Calculated properties

Within r2SCAN, Au2SmSi2 (space group #139) is found to have a bulk modulus of 126 GPa. Within r2SCAN, Hf2ScSi2 (space group #127) is found to have a bulk modulus of 132 GPa. Within r2SCAN, Y5Co2Zn (space group I4/mcm) is found to have a bulk modulus of 52 GPa. Within r2SCAN+rVV10, Zn2HgMg2Se5 (space group #119) is found to have a bulk modulus of 57 GPa. Sc2PtSi2 (space group P4/mbm) was studied in r2SCAN, where its bulk modulus equals 141 GPa. Pd3RhV2 (space group #25) was studied in r2SCAN, where its bulk modulus equals 192 GPa. Zn2Pd9Y (space group #123) was studied in r2SCAN, where its bulk modulus equals 156 GPa. InAl4Sb5 (space group Imm2) was studied in r2SCAN+rVV10, where its bulk modulus equals 55 GPa. Within r2SCAN, Ge3O4 (space group #135) is found to have a bulk modulus of 88 GPa. Within r2SCAN+rVV10, CCl2F2 (space group #43) is found to have a bulk modulus of 9 GPa. Fe5VZr4 (space group #123) was studied in r2SCAN, where its bulk modulus equals 115 GPa. Cd2Ge7O16 (space group #117) was studied in r2SCAN, where its bulk modulus equals 131 GPa. InAu2Ag2MgSc2 (space group #115) was studied in r2SCAN, where its bulk modulus equals 100 GPa. Within r2SCAN, RuRhPt2 (space group P4mm) is found to have a bulk modulus of 289 GPa. IrCaAs (space group #109) was studied in r2SCAN, where its bulk modulus equals 107 GPa. Mo2WV (space group #225) was studied in r2SCAN, where its bulk modulus equals 268 GPa. IrZnSr3O6 (space group #15) was studied in r2SCAN, where its bulk modulus equals 118 GPa. Within r2SCAN, In2Ga3P3S3 (space group Pmm2) is found to have a bulk modulus of 51 GPa. Within r2SCAN, KGaAs2O7 (space group P-1) is found to have a bulk modulus of 54 GPa. Within r2SCAN+U, MnK3O3 (space group #14) is found to have a bulk modulus of 42 GPa. Within r2SCAN+rVV10, cubic PbCsBr3 (space group #221) is found to have a bulk modulus of 23 GPa. Measurements on PbCsBr3 (Pnma) find a bulk modulus of 15.5 GPa. Within r2SCAN, ZnMg3Sc4 (space group #123) is found to have a bulk modulus of 56 GPa. Within r2SCAN, NaCu(IO3)3 (space group P-1) is found to have a bulk modulus of 30 GPa. InPd2Ba (space group #166) was studied in r2SCAN, where its bulk modulus equals 53 GPa. In4Ti8BN3 (space group #164) was studied in r2SCAN, where its bulk modulus equals 137 GPa. Within r2SCAN, GaNi15Cr4 (space group #123) is found to have a bulk modulus of 196 GPa. Nb2RuPd (space group P4/mmm) was studied in r2SCAN, where its bulk modulus equals 211 GPa. Within r2SCAN, CdAuLa (space group #189) is found to have a bulk modulus of 74 GPa. Sr2Sb3 (space group #14) was studied in r2SCAN+rVV10, where its bulk modulus equals 36 GPa. In4Pd3Rh (space group #123) was studied in r2SCAN, where its bulk modulus equals 142 GPa. SnBi2Se4 (space group #166) was studied in r2SCAN+rVV10, where its bulk modulus equals 37 GPa. Within r2SCAN+rVV10, NaCl-type CaSe is found to have a bulk modulus of 54 GPa. As measured, CaSe (Fm-3m) has a bulk modulus of 52 GPa (298 K, isothermal).